First-principles data

Si(CH3)(OCH(CH2N(CH3)2)(CH3)) adsorbed on Ni(111) / rev-vdW-DF2 / longest carbon-nitrogen bond length in the adsorbate 1.50 angstrom
Al(iPr-amd)Cl2 on the Al/Ni-terminated NiAl(110) surface, iPr-amd: N,N'-diisopropylacetamidinate / rev-vdW-DF2 / longest carbon-nitrogen bond length in the adsorbate 1.49 angstrom / longest aluminum-chlorine bond length in the adsorbate 2.26 angstrom
Ta(N(CH3)2)5(NH) adsorbed on N-terminated ε-TaN(10-11) / rev-vdW-DF2 / longest carbon-nitrogen bond length in the adsorbate 1.47 angstrom / d_C–H of the adsorbed species 1.16 angstrom
Al(N(CH3)2)2Cp adsorbed on the Al/Ir-terminated IrAl(110) surface / rev-vdW-DF2 / longest carbon-nitrogen bond length in the adsorbate 1.48 angstrom / d_max(C-C) within the adsorbate 1.52 angstrom / d_Al–C of the adsorbed species 2.19 angstrom
cobalt–CH3CH(CH3)NC(CH3)NC(CH3)CH3 fragment on the Co/Si-terminated CoSi(100) surface / rev-vdW-DF2 / longest carbon-nitrogen bond length in the adsorbate 1.50 angstrom
BHOCH(CH2N(CH3)2)(CH3) adsorbed on Cu(111) / rev-vdW-DF2 / longest carbon-nitrogen bond length in the adsorbate 1.48 angstrom
Co(iPr-amd) adsorbed on Al/Co-terminated CoAl(110), iPr-amd: N,N'-diisopropylacetamidinate / rev-vdW-DF2 (remark: the program warned about an electronic state) / longest carbon-nitrogen bond length in the adsorbate 1.51 angstrom / d_Co–N of the adsorbed species 1.97 angstrom
Al(Me-amd)(C2H5) on Al3Sc(111) terminated by both Al and Sc, Me-amd: N,N'-dimethylacetamidinate / rev-vdW-DF2 / longest carbon-nitrogen bond length in the adsorbate 1.47 angstrom
Mo(CH3C(CH2)(CH3)N)((CH3)3CN)(N(CH3)2)2 adsorbed on Mo(321) / rev-vdW-DF2 (remark: some starts fell apart, so it may be short-lived) / longest carbon-nitrogen bond length in the adsorbate 1.50 angstrom
Ti(CH3NCH2)(N(CH3)2) adsorbed on Al-terminated γ-TiAl(110) / rev-vdW-DF2 / longest carbon-nitrogen bond length in the adsorbate 1.48 angstrom
Mo((CH3)3CN)2(N(CH3)2)2 adsorbed on Si-terminated Mo3Si(110) / rev-vdW-DF2 / longest carbon-nitrogen bond length in the adsorbate 1.51 angstrom
Al(CH3CH(CH2)CH3)(iPr-amd) adsorbed on Al-terminated θ-CuAl2(001), iPr-amd: N,N'-diisopropylacetamidinate / rev-vdW-DF2 / longest carbon-nitrogen bond length in the adsorbate 1.56 angstrom